DFT results

Task: estimate the HSE06 on r2SCAN geometries result for an O atom (bonded to 2 In and 1 Zn; 3.43 Å from the defect) at an O vacancy holding one H (charge +1; as H on metal; the missing O was bonded to 3 In and 1 Ga; nearest metals Ga at 1.9 Å, In at 2.3 Å, In at 2.4 Å, In at 2.5 Å and In at 3.0 Å) in amorphous InGaZnO4 with a low mass density of 5.53 g cm⁻³ (remark: such values missed their lab check; a learned potential made the glass).
Answer: C_Q (e²qQ/h) of ¹⁷O 4.68 MHz